Computed values

With r2SCAN+rVV10, we obtain for a free-standing (010) film of 12 cation layers cut from polar orthorhombic (Pca21) ZrO2 (polar axis c, bare) (remark: not checked against measurements) a d_1,2 (cation layers numbered from the surface, mean of both surfaces) of 2.277 Å, a d_2,3 (cation layers numbered from the surface, mean of both surfaces) of 2.711 Å, a d_3,4 (cation layers numbered from the surface, mean of both surfaces) of 2.350 Å, a d_4,5 (cation layers numbered from the surface, mean of both surfaces) of 2.706 Å, a d_5,6 (cation layers numbered from the surface, mean of both surfaces) of 2.359 Å and a d_6,7 (cation layers numbered from the surface, mean of both surfaces) of 2.705 Å. Calculations on a free-standing (001) film of 4 cation layers cut from monoclinic (P21/c) HfO2 (with 2 × (O replaced by 2 F) on each face per 26 Å² cell) with r2SCAN+rVV10 (remark: not checked against measurements) yield a d_1,2 (cation layers numbered from the surface, mean of both surfaces) of 2.633 Å and a d_2,3 (cation layers numbered from the surface, mean of both surfaces) of 2.596 Å.